Calculated properties

crystal & case & theory & remark & result \\
\hline
amorphous oxide of In and Ga in the atomic ratio 2:1 & O atom (bonded to 4 In; 3.72 Å from the defect) at interstitial H (charge -1; as a hydroxyl; nearest metals Ga at 2.4 Å, In at 2.6 Å, Ga at 2.8 Å, In at 3.0 Å and In at 3.1 Å) & r2SCAN & such values missed their lab check; a learned potential made the glass; metals trap two of the electrons, and in HSE06 such forms are almost never as stable as charge +1 & quadrupole coupling C_Q of ¹⁷O -2.20 MHz; field-gradient asymmetry η 0.50 \\
O vacancy close to the o-HfO$_2$(100)/a-SiO$_2$ heterointerface & in orthorhombic HfO$_2$, 0.3 Å from interface 2, at a mixed 2Hf/1Si coordinated site & HSE06 & one site in one model; shallow levels aren't counted; the defect moves or rebonds away from this site & stable charge with the Fermi level at the VBM of orthorhombic HfO2 2 e; stable charge with the Fermi level at the CBM of orthorhombic HfO2 -2 e \\
N/Mo(110) at a coverage of 7.2 atoms/nm² & recoil ejection of MoN from the surface, outward kick normal to the surface on all of MoN including shared ligands, 10 Mo-Mo, 1 Mo-N, 2 N-Mo bonds to the surface, Mo 1.01 Å below the highest atom, A = 0.84 nm², T = 0 K & r2SCAN+rVV10 on r2SCAN geometries & the same calculation in r2SCAN missed its lab check on differences between elements' cohesive energies & frozen-atom removal energy (to take neutral MoN far away with every atom frozen) 12.21 eV \\
rutile tin dioxide & substitutional Ir impurity at the Sn site (Ir$_{\mathrm{Sn}}$), total magnetization (μB): 1 for q = +2, 2 for q = +1 & HISS & such values missed their lab check & emission width at 0 K (electron capture at charge +2) 0.53 eV \\